DFT results

crystal; space group; method; theoretical electronic band gap [eV]
cesium calcium phosphate; P31c; r²SCAN+rVV10; 4.72
Li2SrGe; Pmmn; PBE; 0.00
Cs2ZnH4; P-3m1; HSE06; 4.22
Mg15Os6Sb2H36; P-3m1; r2SCAN; 1.37
aluminium oxyhydroxide; Pmn21; HSE06; 7.86
Cu3TaTe2Se2; P3m1; HSE06+D3; 0.00
Ca4Mg4Fe3H22; P-43m; HSE06; 3.82
Mg3AlP3; P21/c; r2SCAN; 2.12
BaNiPoO6; P312; r²SCAN+rVV10; 1.67
TiGeSi; Cmcm; r2SCAN; 0.00
Ba2HfS4; I4/mmm; HSE06; 1.63
cesium pentafluorotellurate(IV); Pnma; r2SCAN; 5.72
CsMgInF6; Imma; HSE06; 6.93
RbAuB4N4; Pmm2; r²SCAN+rVV10; 1.92
LaPdIn; P-62m; r2SCAN; 0.00
NaBaH3; R-3c; r2SCAN; 3.37
ThNi3Al2; Cmmm; r²SCAN+rVV10; 0.00
Ba2PtGe3; P6/mmm; r2SCAN; 0.00